When Hf2Zr4S3 (P-1) is calculated with AM05 (remark: doubtful: it includes the strain energy of another functional's geometry), the Zr2S–Hf2S mixing energy (P-3m1 endmembers as reference) is 1.392 meV atom⁻¹.